orthorhombic tridymite (SiO$_2$) [C222$_1$], +2% (001) biaxial strain, out-of-plane dimension fixed | PBEsol | computed band gap: 5.55 eV [experiment: unstrained SiO2 (phase not stated): band gap = 9.0 eV (indirect)]
Hf$_2$N$_2$Te [P$\bar{3}$m1] | LDA | computed band gap: 0.00 eV
ordered Sn$_{0.5}$Ge$_{0.5}$S$_{0.25}$Se$_{0.75}$ [Pm], shear strain of +5.4% between the [010] and [001] directions | rev-vdW-DF2 | computed band gap: 0.58 eV
Zn2SSe [P3m1] | PBE0@PBE | computed band gap: 3.32 eV
Ba$_2$SnTiO$_6$ [P4/mmm], -1.5% biaxial strain parallel to (110) | PBEsol | computed band gap: 2.54 eV
ordered Ge$_{0.5}$Si$_{1.5}$C$_3$ [Cm], +2.4% biaxial strain parallel to (010) | r2SCAN | computed band gap: 0.00 eV
Mg$_{14}$SnSb [Amm2] | MS2 | computed band gap: 0.00 eV
AlBP$_2$ [Pmma] | PBE | computed band gap: 0.00 eV